Calculated properties

Mo2 Nb1 W1 (Cmmm, No. 65) by DFT (PBE) → D(E) averaged from about 0.2 eV below to about 0.2 eV above EF 0.459 states/eV per atom, average band velocity magnitude at EF 7.054 10⁵ m/s
F6 Pd1 Zn1 (R-3, No. 148) by DFT (PBEsol) → compression modulus 39 GPa